First-principles data

harmonic transition-state theory on r²SCAN+rVV10//rev-vdW-DF2 predicts that *CH3CH → *CH2CH + *H on the N/Ti-terminated TiN(100) facet (remark: the same calculation in rev-vdW-DF2 missed its lab check on barriers) has a log10(k_f/s⁻¹) at 200 °C of 2.4, a log10(k_f/s⁻¹) at 300 °C of 4.3, a log10(k_f/s⁻¹) at 400 °C of 5.6 and a log₁₀(k_−1/s⁻¹), reverse step, per site with θ = 1 for each reacting adsorbate, T = 300 °C of 4.3. harmonic transition-state theory on rev-vdW-DF2 gives the reaction Ru(EtCp)2* + O* → Ru(cyclo[C(CHCH3)CHCHCHCH])(EtCp)* + OH* on Ru(10-11) (remark: this method missed its lab check on barriers; a lower path, on which other bonds change too, may exist; the barrier may be too low, as DFT didn't follow the whole path) a log10 of the forward reaction rate per site in s⁻¹ at unit coverages and 200 °C of -2.5, a log10 of the forward reaction rate per site in s⁻¹ at unit coverages and 300 °C of 0.3, a log10 of the forward reaction rate per site in s⁻¹ at unit coverages and 400 °C of 2.2 and a log₁₀(k_−1/s⁻¹), reverse step, per site with θ = 1 for each reacting adsorbate, T = 300 °C of -20.1. harmonic transition-state theory on RPBE//rev-vdW-DF2 gives the reaction CHCHCHCHC* → CHCHCHC* + CH* on Rh(111) a log10(k_f/s⁻¹) at 200 °C of 2.3, a log10(k_f/s⁻¹) at 300 °C of 4.2, a log10(k_f/s⁻¹) at 400 °C of 5.6 and a log₁₀(k_−1/s⁻¹), reverse step, per site with θ = 1 for each reacting adsorbate, T = 300 °C of 4.2. harmonic transition-state theory on r²SCAN+rVV10//rev-vdW-DF2 predicts that the reaction Ir(C2H4)2(Cp)* → Ir(cyclo[CCHCHCHCH])(C2H4)2* + H* on Ir(111) (remark: the same calculation in rev-vdW-DF2 missed its lab check on barriers; the barrier may be too low, as DFT didn't follow the whole path; no saddle, as the path falls straight to the products) has a log10(k_f/s⁻¹) at 200 °C of 12.8, a log10(k_f/s⁻¹) at 300 °C of 12.9, a log10(k_f/s⁻¹) at 400 °C of 13.0, a log₁₀(k_−1/s⁻¹), reverse step, per site with θ = 1 for each reacting adsorbate, T = 300 °C of -13.7 and a common logarithm of the reaction probability per molecule striking the surface from the gas at 300 °C of 0.0. harmonic transition-state theory on r²SCAN+rVV10//rev-vdW-DF2 gives the carbon-depositing step CCCHCHCC* → CCHCHCC* + C* on the (110) face of molybdenum (remark: the same calculation in rev-vdW-DF2 missed its lab check on barriers) a log10(k_f/s⁻¹) at 200 °C of 1.9, a log10(k_f/s⁻¹) at 300 °C of 3.9, a log10(k_f/s⁻¹) at 400 °C of 5.3 and a log₁₀(k_−1/s⁻¹), reverse step, per site with θ = 1 for each reacting adsorbate, T = 300 °C of 2.0. harmonic transition-state theory on optB88-vdW//rev-vdW-DF2 gives *CH3C → *CH2C + *H on the Al/Ni-terminated NiAl(110) facet (remark: the same calculation in rev-vdW-DF2 missed its lab check on barriers) a log10(k_f/s⁻¹) at 200 °C of 3.7, a log10(k_f/s⁻¹) at 300 °C of 5.2, a log10(k_f/s⁻¹) at 400 °C of 6.3 and a log₁₀(k_−1/s⁻¹), reverse step, per site with θ = 1 for each reacting adsorbate, T = 300 °C of 7.5. harmonic transition-state theory on rev-vdW-DF2 predicts that the reaction Ti(CH3NCH2)* → Ti* + CH3NCH2* on Al-terminated Al3Ti(110) (remark: this method missed its lab check on barriers) has a log10(k_f/s⁻¹) at 200 °C of -2.3, a log10(k_f/s⁻¹) at 300 °C of 0.3, a log10(k_f/s⁻¹) at 400 °C of 2.1 and a log₁₀(k_−1/s⁻¹), reverse step, per site with θ = 1 for each reacting adsorbate, T = 300 °C of 11.0. harmonic transition-state theory on r²SCAN+rVV10//rev-vdW-DF2 predicts that the formation of MoNBr* and Br* from MoNBr2* on the Mo/N-terminated β-Mo2N(001) slab (remark: the same calculation in rev-vdW-DF2 missed its lab check on barriers; the saddle has no imaginary mode on a rigid slab; an earlier saddle may be higher) has a log10(k_f/s⁻¹) at 200 °C of 11.2, a log10(k_f/s⁻¹) at 300 °C of 11.4, a log10(k_f/s⁻¹) at 400 °C of 11.6 and a log₁₀(k_−1/s⁻¹), reverse step, per site with θ = 1 for each reacting adsorbate, T = 300 °C of 6.8. harmonic transition-state theory on optB88-vdW//rev-vdW-DF2 gives the reaction MoCl2* + H* → MoCl* + HCl* on Si-terminated tetragonal MoSi2(112) (remark: the same calculation in rev-vdW-DF2 missed its lab check on barriers) a log10 of the forward reaction rate per site in s⁻¹ at unit coverages and 200 °C of -4.7, a log10 of the forward reaction rate per site in s⁻¹ at unit coverages and 300 °C of -1.4, a log10 of the forward reaction rate per site in s⁻¹ at unit coverages and 400 °C of 0.9 and a log₁₀(k_−1/s⁻¹), reverse step, per site with θ = 1 for each reacting adsorbate, T = 300 °C of 10.2. harmonic transition-state theory on rev-vdW-DF2 gives the SiCl3F_ads → SiCl2F_ads + Cl_ads step on the Ru/Si-terminated surface of CsCl-type RuSi(110) (remark: this method missed its lab check on barriers; DFT didn't follow the whole path) a log10(k_f/s⁻¹) at 200 °C of 5.6, a log10(k_f/s⁻¹) at 300 °C of 6.7, a log10(k_f/s⁻¹) at 400 °C of 7.4, a log₁₀(k_−1/s⁻¹), reverse step, per site with θ = 1 for each reacting adsorbate, T = 300 °C of -2.0 and a common logarithm of the reaction probability per molecule striking the surface from the gas at 300 °C of -6.3. harmonic transition-state theory on optB88-vdW//rev-vdW-DF2 predicts that Si3H8* → SiH3SiHSiH3* + H* on the Si-terminated NbSi2(10-12) surface (remark: the same calculation in rev-vdW-DF2 missed its lab check on barriers; it probably has a faster way to split) has a log10(k_f/s⁻¹) at 200 °C of 10.9, a log10(k_f/s⁻¹) at 300 °C of 11.3, a log10(k_f/s⁻¹) at 400 °C of 11.6, a log₁₀(k_−1/s⁻¹), reverse step, per site with θ = 1 for each reacting adsorbate, T = 300 °C of 3.9 and a common logarithm of the reaction probability per molecule striking the surface from the gas at 300 °C of 0.0. harmonic transition-state theory on rev-vdW-DF2 predicts that the surface reaction Ti(CH3)2_ads → Ti(CH3)_ads + CH3_ads on C54 TiSi2(111), Si termination (remark: this method missed its lab check on barriers; the saddle is mainly another motion than the bond's breaking) has a log10(k_f/s⁻¹) at 200 °C of 7.9, a log10(k_f/s⁻¹) at 300 °C of 8.8, a log10(k_f/s⁻¹) at 400 °C of 9.4 and a log₁₀(k_−1/s⁻¹), reverse step, per site with θ = 1 for each reacting adsorbate, T = 300 °C of 5.0. harmonic transition-state theory on rev-vdW-DF2 predicts that the reaction Ni(acac)2* → Ni(CH3C(O)CHC(CH2)O)(acac)* + H* on Ni/Si-terminated NiSi(111) precovered with 2.6 Si per nm² (1.54 nm² cell, acac: acetylacetonate) (remark: this method missed its lab check on clean surfaces' barriers; may be too fast, as any rise to the separated fragments isn't counted) has a log10(k_f/s⁻¹) at 200 °C of 0.9, a log10(k_f/s⁻¹) at 300 °C of 2.9, a log10(k_f/s⁻¹) at 400 °C of 4.3 and a common logarithm of the reaction probability per molecule striking the surface from the gas at 300 °C of -2.0. harmonic transition-state theory on optB88-vdW//rev-vdW-DF2 predicts that the reaction Ru(acac)2(CO)* → Ru(acac)2* + CO* on Al-terminated RuAl(100) (acac: acetylacetonate) (remark: the same calculation in rev-vdW-DF2 missed its lab check on barriers; the saddle has no imaginary mode on a rigid slab) has a log10(k_f/s⁻¹) at 200 °C of -3.7, a log10(k_f/s⁻¹) at 300 °C of -0.9, a log10(k_f/s⁻¹) at 400 °C of 1.1 and a log₁₀(k_−1/s⁻¹), reverse step, per site with θ = 1 for each reacting adsorbate, T = 300 °C of 5.0. harmonic transition-state theory on rev-vdW-DF2 predicts that the reaction Al(N(CH3)2)2(acac)* → Al(N(CH3)2)2* + acac* on Al-terminated θ-CuAl2(001) (acac: acetylacetonate) (remark: this method missed its lab check on barriers; the surface itself rearranges; DFT didn't follow the whole path) has a log10(k_f/s⁻¹) at 200 °C of -0.4, a log10(k_f/s⁻¹) at 300 °C of 1.9, a log10(k_f/s⁻¹) at 400 °C of 3.5, a log₁₀(k_−1/s⁻¹), reverse step, per site with θ = 1 for each reacting adsorbate, T = 300 °C of 2.0 and a common logarithm of the reaction probability per molecule striking the surface from the gas at 300 °C of 0.0. harmonic transition-state theory on r²SCAN+rVV10//rev-vdW-DF2 gives ZnCl* + H* → Zn* + HCl* on the Co(0001) surface (remark: the same calculation in rev-vdW-DF2 missed its lab check on barriers; probably too high; only an estimate, as no saddle converged) a log10 of the forward reaction rate per site in s⁻¹ at unit coverages and 200 °C of -7.5, a log10 of the forward reaction rate per site in s⁻¹ at unit coverages and 300 °C of -3.5, a log10 of the forward reaction rate per site in s⁻¹ at unit coverages and 400 °C of -0.8 and a log₁₀(k_−1/s⁻¹), reverse step, per site with θ = 1 for each reacting adsorbate, T = 300 °C of 10.9. harmonic transition-state theory on optB88-vdW//rev-vdW-DF2 predicts that the IrSi(011) surface reaction cyclo[C(CH2CH3)(SiH2)CHCHCHCH]* → cyclo[C(CH2CH3)(SiH)CHCHCHCH]* + H* (silicon termination, unit cell with b < a < c) (remark: the same calculation in rev-vdW-DF2 missed its lab check on barriers; the saddle has no imaginary mode on a rigid slab) has a log10(k_f/s⁻¹) at 200 °C of 12.2, a log10(k_f/s⁻¹) at 300 °C of 12.3, a log10(k_f/s⁻¹) at 400 °C of 12.4 and a log₁₀(k_−1/s⁻¹), reverse step, per site with θ = 1 for each reacting adsorbate, T = 300 °C of 11.7. harmonic transition-state theory on RPBE//rev-vdW-DF2 predicts that the reaction WOCl4* + Al* → WOCl3* + AlCl* on the W(110) surface (remark: the barrier may be too low, as DFT didn't follow the whole path) has a log10 of the forward reaction rate per site in s⁻¹ at unit coverages and 200 °C of 8.8, a log10 of the forward reaction rate per site in s⁻¹ at unit coverages and 300 °C of 9.6, a log10 of the forward reaction rate per site in s⁻¹ at unit coverages and 400 °C of 10.1 and a log₁₀(k_−1/s⁻¹), reverse step, per site with θ = 1 for each reacting adsorbate, T = 300 °C of -5.7. harmonic transition-state theory on r²SCAN+rVV10//rev-vdW-DF2 predicts that AlHCl2* → AlHCl* + Cl* on Cu(111) (remark: the same calculation in rev-vdW-DF2 missed its lab check on barriers) has a log10(k_f/s⁻¹) at 200 °C of 9.6, a log10(k_f/s⁻¹) at 300 °C of 10.1, a log10(k_f/s⁻¹) at 400 °C of 10.5, a log₁₀(k_−1/s⁻¹), reverse step, per site with θ = 1 for each reacting adsorbate, T = 300 °C of 11.7 and a common logarithm of the reaction probability per molecule striking the surface from the gas at 300 °C of 0.0. harmonic transition-state theory on r²SCAN+rVV10//rev-vdW-DF2 gives the reaction Al(C2H5)F2* → AlF2* + C2H5* on Al-terminated γ-TiAl(110) (remark: the same calculation in rev-vdW-DF2 missed its lab check on barriers; no saddle was found on the path; the slab's lower magnetic state isn't used) a log10(k_f/s⁻¹) at 200 °C of 7.0, a log10(k_f/s⁻¹) at 300 °C of 8.2, a log10(k_f/s⁻¹) at 400 °C of 9.1, a log₁₀(k_−1/s⁻¹), reverse step, per site with θ = 1 for each reacting adsorbate, T = 300 °C of 12.9 and a common logarithm of the reaction probability per molecule striking the surface from the gas at 300 °C of 0.0. harmonic transition-state theory on rev-vdW-DF2 predicts that the reaction Al(CH3CH(CH2)CH3)(Cp)* → Al(Cp)* + CH3CH(CH2)CH3* on Al-terminated Al3Ta(110) (remark: this method missed its lab check on barriers; an earlier saddle may be higher) has a log10(k_f/s⁻¹) at 200 °C of 8.4, a log10(k_f/s⁻¹) at 300 °C of 9.2, a log10(k_f/s⁻¹) at 400 °C of 9.8 and a log₁₀(k_−1/s⁻¹), reverse step, per site with θ = 1 for each reacting adsorbate, T = 300 °C of 10.2. harmonic transition-state theory on optB88-vdW//rev-vdW-DF2 predicts that the reaction Ni(acac)* → Ni* + acac* on Ni(111) (acac: acetylacetonate) (remark: the same calculation in rev-vdW-DF2 missed its lab check on barriers) has a log10(k_f/s⁻¹) at 200 °C of 3.3, a log10(k_f/s⁻¹) at 300 °C of 4.7, a log10(k_f/s⁻¹) at 400 °C of 5.7 and a log₁₀(k_−1/s⁻¹), reverse step, per site with θ = 1 for each reacting adsorbate, T = 300 °C of 10.1. harmonic transition-state theory on r²SCAN+rVV10//rev-vdW-DF2 predicts that the reaction NiCl2* → NiCl* + Cl* on Si-terminated NiSi2(111) (remark: the same calculation in rev-vdW-DF2 missed its lab check on barriers; it probably has a faster way to split) has a log10(k_f/s⁻¹) at 200 °C of 13.0, a log10(k_f/s⁻¹) at 300 °C of 12.9, a log10(k_f/s⁻¹) at 400 °C of 12.8, a log₁₀(k_−1/s⁻¹), reverse step, per site with θ = 1 for each reacting adsorbate, T = 300 °C of 3.3 and a common logarithm of the reaction probability per molecule striking the surface from the gas at 300 °C of 0.0. harmonic transition-state theory on RPBE//rev-vdW-DF2 predicts that the reaction Al(N(CH3)2)3* + IrF6* → Al(N(CH3)2)3F* + IrF5* on Al/Ir-terminated IrAl(110) (remark: the surface itself rearranges; only an estimate, as no saddle converged) has a log10 of the forward reaction rate per site in s⁻¹ at unit coverages and 200 °C of 13.0, a log10 of the forward reaction rate per site in s⁻¹ at unit coverages and 300 °C of 12.9 and a log10 of the forward reaction rate per site in s⁻¹ at unit coverages and 400 °C of 12.7.